First-principles data

crystal	space group	theory	remark	formation energy referenced to the Pmc21 phases of LaWN₃ and LaMoN₃ [meV per atom]
ordered LaMo₀.₅W₀.₅N₃	Pm, #6	r2SCAN meta-GGA	doubtful: the cell and its end members may not have kept one structure	2.567